Calculated properties

BiSnSe₃ (space group P2₁/m, no. 11) by r2SCAN+rVV10 => plasma frequency 2.11 eV, rms Fermi velocity 3.92 ×10⁵ m/s, resistivity times mean free path 46.1 ×10⁻¹⁶ Ω m², lowest plasma frequency 1.28 eV, highest plasma frequency 2.65 eV, resistivity times mean free path along best axis 29.7 ×10⁻¹⁶ Ω m²
Y₂Au₃Ga₂ (space group C2/m, no. 12) by r2SCAN => plasma frequency 3.89 eV, rms Fermi velocity 5.07 ×10⁵ m/s, resistivity times mean free path 17.4 ×10⁻¹⁶ Ω m², lowest plasma frequency 2.34 eV, highest plasma frequency 5.20 eV, resistivity times mean free path along best axis 9.90 ×10⁻¹⁶ Ω m²
Li₂PaPd₅ (space group I4/mmm, no. 139) by r2SCAN => plasma frequency 2.64 eV, rms Fermi velocity 2.98 ×10⁵ m/s, resistivity times mean free path 23.0 ×10⁻¹⁶ Ω m², lowest plasma frequency 2.13 eV, highest plasma frequency 2.86 eV, resistivity times mean free path along best axis 19.3 ×10⁻¹⁶ Ω m²
MgPd₂Al (space group P4/mmm, no. 123) by r2SCAN => plasma frequency 7.31 eV, rms Fermi velocity 9.26 ×10⁵ m/s, resistivity times mean free path 8.91 ×10⁻¹⁶ Ω m², lowest plasma frequency 6.69 eV, highest plasma frequency 7.61 eV, resistivity times mean free path along best axis 8.51 ×10⁻¹⁶ Ω m²
Ni4Pd5 (space group I4/mmm) by r2SCAN => plasma frequency 5.59 eV, rms Fermi velocity 5.24 ×10⁵ m/s, resistivity times mean free path 10.0 ×10⁻¹⁶ Ω m², lowest plasma frequency 5.51 eV, highest plasma frequency 5.77 eV, resistivity times mean free path along best axis 8.95 ×10⁻¹⁶ Ω m²
CrCuAl2 (space group P4/mmm) by r2SCAN => plasma frequency 3.69 eV, rms Fermi velocity 3.91 ×10⁵ m/s, resistivity times mean free path 14.9 ×10⁻¹⁶ Ω m², lowest plasma frequency 3.60 eV, highest plasma frequency 3.86 eV, resistivity times mean free path along best axis 14.6 ×10⁻¹⁶ Ω m²
Ti₃Rh₂Sn₃ (space group P6̄2m, no. 189) by r2SCAN => plasma frequency 3.22 eV, rms Fermi velocity 3.21 ×10⁵ m/s, resistivity times mean free path 17.4 ×10⁻¹⁶ Ω m², lowest plasma frequency 2.30 eV, highest plasma frequency 3.59 eV, resistivity times mean free path along best axis 14.7 ×10⁻¹⁶ Ω m²
CaInGa (space group C2/m, no. 12) by r2SCAN => plasma frequency 3.74 eV, rms Fermi velocity 5.92 ×10⁵ m/s, resistivity times mean free path 22.0 ×10⁻¹⁶ Ω m², lowest plasma frequency 2.91 eV, highest plasma frequency 4.34 eV, resistivity times mean free path along best axis 16.7 ×10⁻¹⁶ Ω m²
MoRhIr₄ (space group Cmmm, no. 65) by r2SCAN => plasma frequency 5.91 eV, rms Fermi velocity 5.36 ×10⁵ m/s, resistivity times mean free path 8.29 ×10⁻¹⁶ Ω m², lowest plasma frequency 4.59 eV, highest plasma frequency 7.07 eV, resistivity times mean free path along best axis 6.06 ×10⁻¹⁶ Ω m²
Sr₂Zn₁₇ (space group R3̄m, no. 166) by r2SCAN => plasma frequency 4.34 eV, rms Fermi velocity 6.11 ×10⁵ m/s, resistivity times mean free path 17.3 ×10⁻¹⁶ Ω m², lowest plasma frequency 4.31 eV, highest plasma frequency 4.41 eV, resistivity times mean free path along best axis 16.5 ×10⁻¹⁶ Ω m²
NdIr2Ge2 (space group P4/nmm) by r2SCAN => plasma frequency 3.97 eV, rms Fermi velocity 4.73 ×10⁵ m/s, resistivity times mean free path 16.1 ×10⁻¹⁶ Ω m², lowest plasma frequency 2.12 eV, highest plasma frequency 4.62 eV, resistivity times mean free path along best axis 12.2 ×10⁻¹⁶ Ω m²
Y₃Zn₄Sn₂ (space group C2/m, no. 12) by r2SCAN => plasma frequency 2.77 eV, rms Fermi velocity 4.33 ×10⁵ m/s, resistivity times mean free path 29.3 ×10⁻¹⁶ Ω m², lowest plasma frequency 2.03 eV, highest plasma frequency 3.33 eV, resistivity times mean free path along best axis 20.6 ×10⁻¹⁶ Ω m²
Ba₂GeBi₅ (space group I4mm, no. 107) by r2SCAN+rVV10 => plasma frequency 3.28 eV, rms Fermi velocity 4.70 ×10⁵ m/s, resistivity times mean free path 23.9 ×10⁻¹⁶ Ω m², lowest plasma frequency 1.70 eV, highest plasma frequency 3.83 eV, resistivity times mean free path along best axis 18.0 ×10⁻¹⁶ Ω m²
Ba₄PtAu (space group C2/c, no. 15) by r2SCAN+rVV10 => plasma frequency 2.30 eV, rms Fermi velocity 3.62 ×10⁵ m/s, resistivity times mean free path 35.4 ×10⁻¹⁶ Ω m², lowest plasma frequency 2.12 eV, highest plasma frequency 2.44 eV, resistivity times mean free path along best axis 31.3 ×10⁻¹⁶ Ω m²
Pt₂CrS₆ (space group C2/m, no. 12) by r2SCAN+rVV10 => plasma frequency 1.86 eV, rms Fermi velocity 2.68 ×10⁵ m/s, resistivity times mean free path 40.0 ×10⁻¹⁶ Ω m², lowest plasma frequency 1.30 eV, highest plasma frequency 2.34 eV, resistivity times mean free path along best axis 25.6 ×10⁻¹⁶ Ω m²
MoRu₃P₂ (space group Pmc2₁, no. 26) by r2SCAN => plasma frequency 1.81 eV, rms Fermi velocity 2.23 ×10⁵ m/s, resistivity times mean free path 35.4 ×10⁻¹⁶ Ω m², lowest plasma frequency 1.32 eV, highest plasma frequency 2.16 eV, resistivity times mean free path along best axis 26.5 ×10⁻¹⁶ Ω m²